Simulation summary

crystal	space group	system	theory	remark	result
α-NiMoO₄	C2/m, #12	substitutional In on the Ni site (In_Ni) (site 2 of 2), 1 out of 4	r²SCAN+rVV10	-	net spin moment of the cell 5 μB; largest spin moment on one atom 1.668 μB
LaO₃	Cmcm, #63	(001)-oriented surface, 8.3 Å slab	DFT (r2SCAN)	-	calculated band gap 0.8 eV
InAl3P4	P-4m2	Hg substituting for Al (site 1 of 2), 1 in 12	DFT (r2SCAN)	-	substitution energy 2.6 eV
InTeI	C2/m, #12	-	r²SCAN+D3(BJ)	-	lattice constant a 15.80 Å; lattice constant b 4.402 Å; lattice constant c 7.535 Å
Mg₂CdHgSe₄	I4̄2m, #121	-	hybrid DFT (HSE06)	-	calculated widest gap near the Fermi level 1.942 eV; calculated gap between filled and empty levels 1.942 eV
MgC₂	P4₂/mnm, #136	substitutional Au on the Mg site (Au_Mg), Au doping level: 12.5%	DFT (r2SCAN)	-	net spin moment of the cell 1 μB; largest spin moment on one atom 0.361 μB
BaZn₂AlGe	C2, #5	-	PET-OMat-S (machine-learned potential)	-	volume 22 Å³ per atom
Sc₃ZrSn₂	P4̄m2, #115	substitutional Hf on the Zr site (Hf_Zr), 1 out of 4	DFT (r2SCAN)	-	lattice constant a 4.260 Å; lattice constant c 7.831 Å; mean distance from the doped site to its 12 nearest neighbours 3.150 Å; change in volume per atom -0.236 %
H₂FePO₅	C2/c, #15	substitutional N on the O site (N_O) (next to 2 H), N doping level: 5%	hybrid DFT (HSE06)	not the ground state	lattice constant a 6.702 Å; lattice constant b 7.859 Å; lattice constant c 7.410 Å; mean distance from the doped site to its 2 nearest neighbours 1.039 Å; change in volume per atom -0.215 %
Al3PAs2	Imm2	-	DFT-PBEsol	-	bulk modulus 77 GPa
Mg3PdZn	C2/m	(001) surface, 11.3 Å film	DFT (r2SCAN)	-	surface energy 1.1 J/m²
Pd4Au2Cu5	C2/m	-	DFT (r2SCAN)	-	density of states within about 0.4 eV of the Fermi level 0.381 states/eV per atom